## reaction Rh(EtCp)* → Rh(cyclo[C(CHCH3)CHCHCHCH])* + H* on Rh(100)
harmonic transition-state theory on RPBE//rev-vdW-DF2 results
log10 of the forward rate coefficient in s⁻¹ at 200 °C: 3.3
log10 of the forward rate coefficient in s⁻¹ at 300 °C: 5.0
log10 of the forward rate coefficient in s⁻¹ at 400 °C: 6.2

## reaction Ni(iPr-dad)2* → Ni(iPr-dad)* + iPr-dad* on Al/Ni-terminated NiAl(110) precovered with 12.2 Al per nm², 1.64 nm² cell, iPr-dad: 1,4-diisopropyl-1,4-diazabutadiene
harmonic transition-state theory on r²SCAN+rVV10//rev-vdW-DF2 results
remark: the same calculation in rev-vdW-DF2 missed its lab check on clean surfaces' barriers; the barrier may be too high, as the path starts above the reactants' lowest state; no saddle was found on the path; may be too fast, as any rise to the separated fragments isn't counted
log10 of the forward rate coefficient in s⁻¹ at 200 °C: 0.3
log10 of the forward rate coefficient in s⁻¹ at 300 °C: 2.7
log10 of the forward rate coefficient in s⁻¹ at 400 °C: 4.4
log10 of the reactive sticking coefficient at 300 °C: -5.2

## SiH2I2* dissociation to SiH2I* + I* on the (100) face of Ni-terminated δ-Ni2Si, axes chosen so that b < a < c, carrying 13.4 Si per nm², in-plane cell area 1.05 nm²
harmonic transition-state theory on r²SCAN+rVV10//rev-vdW-DF2 results
remark: the same calculation in rev-vdW-DF2 missed its lab check on clean surfaces' barriers; the surface itself rearranges; the saddle is mainly another motion than the bond's breaking
log10 of the forward rate coefficient in s⁻¹ at 200 °C: 9.9
log10 of the forward rate coefficient in s⁻¹ at 300 °C: 10.3
log10 of the forward rate coefficient in s⁻¹ at 400 °C: 10.6
log10 of the backward rate constant in site⁻¹ s⁻¹ at 300 °C and unit coverages: -7.8
log10 of the reactive sticking coefficient at 300 °C: -1.3

## SiH3CH3(a) → SiH2CH3(a) + H(a) on Si-terminated Mo3Si(110) predosed to a coverage of 17.0 O atoms/nm², in-plane cell area 1.35 nm²
harmonic transition-state theory on r²SCAN+rVV10//rev-vdW-DF2 results
remark: the same calculation in rev-vdW-DF2 missed its lab check on clean surfaces' barriers; the surface itself rearranges; the layer rearranges into a lower form than its reference; it may split as it lands; the layer has a lower arrangement that the search missed; counts from the reactant's rearranged layer; the top may be too high, as its layer is in a higher form than the reactant's; the search may have missed a lower arrangement of the layer; may include a further rebuilding of the surface
log10 of the forward rate coefficient in s⁻¹ at 200 °C: 1.2
log10 of the forward rate coefficient in s⁻¹ at 300 °C: 3.2
log10 of the forward rate coefficient in s⁻¹ at 400 °C: 4.6

## the reaction SiH2Br2* → SiH2Br* + Br* on Sc/Si-terminated ScSi(010) (axes c < a < b)
harmonic transition-state theory on r²SCAN+rVV10//rev-vdW-DF2 results
remark: the same calculation in rev-vdW-DF2 missed its lab check on barriers; an adsorbate has partly split; it probably has a faster way to split; no saddle was found on the path
log10 of the forward rate coefficient in s⁻¹ at 200 °C: 13.0
log10 of the forward rate coefficient in s⁻¹ at 300 °C: 13.1
log10 of the forward rate coefficient in s⁻¹ at 400 °C: 13.1

## dissociation of adsorbed (CH3)3CNH2 into CH3C(CH2)(CH3)NH2* and H* on Ru(0001) bearing 1.3 hexafluoroacetylacetonate per nm², 1.59 nm² cell, hfac: hexafluoroacetylacetonate
harmonic transition-state theory on r²SCAN+rVV10//rev-vdW-DF2 results
remark: the same calculation in rev-vdW-DF2 missed its lab check on clean surfaces' barriers; may be too fast, as any rise to the separated fragments isn't counted
log10 of the forward rate coefficient in s⁻¹ at 200 °C: 8.6
log10 of the forward rate coefficient in s⁻¹ at 300 °C: 9.3
log10 of the forward rate coefficient in s⁻¹ at 400 °C: 9.8

## F loss from adsorbed IrF6 to give IrF5* and F* on the Al/Ir termination of IrAl(110) after preadsorption of 6.8 CH3/nm², in-plane cell area 1.02 nm²
harmonic transition-state theory on optB88-vdW//rev-vdW-DF2 results
remark: the same calculation in rev-vdW-DF2 missed its lab check on clean surfaces' barriers; an adsorbed state may be short-lived; the saddle has no imaginary mode on a rigid slab; may be too fast, as any rise to the separated fragments isn't counted
log10 of the forward rate coefficient in s⁻¹ at 200 °C: 12.5
log10 of the forward rate coefficient in s⁻¹ at 300 °C: 12.6
log10 of the forward rate coefficient in s⁻¹ at 400 °C: 12.7

## the reaction Mo((CH3)3CN)2(N(CH3)2)2* → Mo((CH3)3CN)(N(CH3)2)2* + (CH3)3CN* on Si-terminated tetragonal MoSi2(112) precovered with 4.8 CH3 per nm², 1.65 nm² cell
harmonic transition-state theory on r²SCAN+rVV10//rev-vdW-DF2 results
remark: the same calculation in rev-vdW-DF2 missed its lab check on clean surfaces' barriers; the surface itself rearranges; the layer rearranges into a higher form than its reference, and a lower one may exist; getting through the layer probably has a higher barrier; no saddle, and the path may rise further; may be too fast, as any rise to the separated fragments isn't counted
log10 of the forward rate coefficient in s⁻¹ at 200 °C: -33.6
log10 of the forward rate coefficient in s⁻¹ at 300 °C: -26.7
log10 of the forward rate coefficient in s⁻¹ at 400 °C: -21.9
log10 of the reactive sticking probability at 300 °C, assuming no blocking by the layer: -40.2